DFT results

## beta-Ga2O3 (C2/m), Li on Ga's site next to Ti on Ga's site, charge 0, spin 1/2, on the Ga site with 4 O at a mean 1.84 Å and the Ga site with 6 O at a mean 2.00 Å, about C1 symmetry, nucleus: O with 2 Ga at 1.89 to 2.01 Å and 1 Li at 1.95 Å, with the most spin
r²SCAN on HSE06 geometries results
quadrupole coupling eQVzz/h of ¹⁷O: -10.9 MHz
net spin on the atom (in its Voronoi cell): 0.752 electrons

## InAlP2:Te (space group P-4m2) with Te substituting 6.25% of P, [Te_P] = 1.4×10²¹ cm⁻³, periodically doped ordered alloy, neutral impurities, r2SCAN cell parameters from before doping, excluding SOC
TASK on r²SCAN geometries results
remark: not checked against measurements
Fermi level above the conduction band edge (undoped host with as many electrons in rigid bands): 0.275 eV
density of states at the Fermi level (undoped host with as many electrons in rigid bands): 6.9e+21 per eV per cm³

## bare Ir(111), ordered monolayer of the phosphonic acid C12H27O3P (R-PO(OH)2 → RPO3* + H2, R = dodecyl), 4.49 molecules per nm², 2 per cell
optB88-vdW on rev-vdW-DF2 geometries results
remark: not checked against measurements; a thicker slab probably binds a little more strongly
reaction energy per molecule (from the uncoated surface and the gas, negative if favourable): -2.31 eV

## the reaction CH3CCHC(CH3)O* → CH3CCHCCH3* + O* on Al-terminated Ni2Al3(10-11)
rev-vdW-DF2 results
C-O distance in the transition state (breaking bond): 2.02 Å
magnitude of the transition state's imaginary frequency (rigid slab): 220 cm-1
net Bader charge on the adsorbate in the transition state: -2.62 e
zero-point correction to the forward barrier: -0.06 eV

## MoF6* dissociation into MoF5* and F* on Si-terminated Mo3Si(110) with 14.8 preadsorbed H atoms per nm², surface cell area 1.35 nm²
rev-vdW-DF2 results
Mo-F distance in the transition state (breaking bond): 3.20 Å
magnitude of the transition state's imaginary frequency (rigid slab): 29 cm-1
net Bader charge on the adsorbate in the transition state: -1.42 e
zero-point correction to the forward barrier: 0.00 eV

## gas-phase dissociative ionization e⁻ + Ge(hmds)2 → Ge(hmds) + hmds⁺ (rearranged) + 2 e⁻, hmds: bis(trimethylsilyl)amido
ωB97M-V//ωB97X-D3(BJ) results
remark: not checked against measurements
thermochemical threshold energy at 0 K: 9.17 eV

## gaseous Mo(CO)6, name: hexacarbonylmolybdenum
ωB97M-V//ωB97X-D3(BJ) results
adiabatic electron affinity: 0.30 eV

## PtAl2 (Fm-3m), interstitial P, most stable site, P takes a site of Pt and pushes that atom out, P next to 8 Al, host Pt displaced off the lattice sites
r²SCAN results
remark: rough, from a coarse k-mesh
relaxation volume: 6.3 Å³